| Crystal | Space group | Functional | Average distance from Hg to its 5 nearest neighbors [Å] |
|---|---|---|---|
| Sr2Zn3HgAl4 | Amm2, orthorhombic | r2SCAN | 2.741 |